BiHf2KO6 [R3, no. 146] was studied in LDA+U (remark: doubtful), where its hole mass (harmonic mean over directions) equals 1.919 m_e.
potassium cyanide [R3m, no. 160] (at 5 GPa) was studied in r²SCAN (remark: doubtful), where its hole mass (harmonic mean over directions) equals 3.223 m_e.
Within r²SCAN+D3(BJ)-ATM, C3H7NO2Te [P212121, no. 19] (remark: doubtful) is found to have a hole mass (harmonic mean over directions) of 6.220 m_e.
Within r²SCAN, ordered Zn0.75Hg0.25S0.25Se0.75 [Pm, no. 6] is found to have a hole mass (harmonic mean over directions) of 0.288 m_e and a median energy of the optical transitions of 5.506 eV.
GaH6Li3 [C2/m, no. 12] was studied in MS2, where its hole mass (harmonic mean over directions) equals 0.458 m_e.
Within rMS-RPBEl, ordered MgS0.625Se0.25Te0.125 [P3m1, no. 156] is found to have a hole mass (harmonic mean over directions) of 0.480 m_e.
Within rVV10, BrC7F4N [Pna21, no. 33] (at 1 GPa) is found to have a hole mass (harmonic mean over directions) of 2.885 m_e.
B6As5Sb [Pm] (-3% biaxial strain in the (100) plane, other dimensions held) was studied in GLLB-SC, where its hole mass (harmonic mean over directions) equals 0.238 m_e.
Within BEEF-vdW, LiNbO3-type zinc metastannate (+1.5% biaxial strain in the (11-20) plane) is found to have a hole mass (harmonic mean over directions) of 2.599 m_e, an energy relative to the unstrained cell of 3.942 meV/atom and a mean in-plane stress, positive in tension of 3.707 GPa.
Within rVV10, CIN [R3m, no. 160] is found to have a hole mass (harmonic mean over directions) of 2.116 m_e.
Within SCAN+rVV10, NaScRuH6 [F-43m] (on the lattice of NaLaRuH6) (remark: doubtful) is found to have a hole mass (harmonic mean over directions) of 8.218 m_e.
InS6Y3 [Cmc21, no. 36] (-1.5% uniaxial strain along [100]) was studied in PBEsol (remark: doubtful), where its hole mass (harmonic mean over directions) equals 0.594 m_e.
monoclinic magnesium tungstate (+1% biaxial strain in the (001) plane) was studied in LDA (remark: doubtful), where its hole mass (harmonic mean over directions) equals 3.671 m_e.
Within AM05, BaYLiSe3 [P21/m] (remark: doubtful) is found to have a hole mass (harmonic mean over directions) of 0.831 m_e.
wurtzite zinc selenide (-2.25% uniaxial strain along [1-100]) was studied in r²SCAN, where its hole mass (harmonic mean over directions) equals 0.346 m_e, its energy relative to the unstrained cell equals 2.905 meV/atom and its uniaxial stress, positive in tension equals -1.798 GPa. Measurements on unstrained ZnSe (phase not stated) find a hole mass of 0.6 m_e (300 K, zincblende and wurtzite not distinguished).
Within rVV10, C7H3F2N [P21/m, no. 11] (remark: doubtful) is found to have a hole mass (harmonic mean over directions) of 3.041 m_e.